Calculated properties

Task: estimate the RPBE on rescaled rev-vdW-DF2 geometries result for Mo-doped Ir(111) (one substitutional dopant, site 4.4 Å below the surface) (remark: the same calculation in rev-vdW-DF2 missed its lab check on pure metals).
Answer: substitutional formation energy E_form (Mo supplied by solid molybdenum, Ir removed to solid iridium) -1.24 eV